Computed values

Formula	Space group	System	Method	Theoretical VBM–CBM gap [eV]	measured
B2 cobalt aluminide	Pm-3m, #221	+2.25% equibiaxial strain in (111)	DFT (LDA)	0.00	unstrained CoAl (Pm-3m): band gap 0 eV (metallic, no gap)
cubic rubidium telluride	-	-	GW (G₀W₀@PBE)	3.40	Rb2Te (phase not stated): band gap 3.3 eV